DFT results

ZnSe (zinc selenide), Sn_Zn center, charge 0, atom: Se with 3 Zn at 2.43 Å and 1 Sn at 2.82 Å, 2.8 Å from the defect by DFT-r2SCAN => Se Bader charge q (ground state) -0.83 e, change in Se Bader charge relative to the perfect crystal -0.03 e